1. Sc4TeS2 (space group Cmcm): DFT (r2SCAN) shear elastic modulus 35 GPa, tensile modulus 93 GPa